formula & symmetry & system & method & remark & result \\
\hline
ScGe2 & Cmcm & +3.38% shear strain between [100] and [001] & PET-MAD-S 1.6 (machine-learned potential) & - & total energy per atom referenced to zero strain 4.840 meV per atom; τ 2.500 GPa \\
ScTi$_2$In$_3$ & Cmmm & - & PBEsol & - & density of states N(E) averaged over approximately E$_F$ ± 0.2 eV 1.007 states/eV per atom \\
RbLiZrF6 & P312 & - & PBEsol & without LO-TO splitting & maximum zone-center phonon frequency (no LO-TO splitting) 570 cm^-1 \\
SmSF & P4/nmm & 12 GPa & PBEsol & - & volume change -9.645 % \\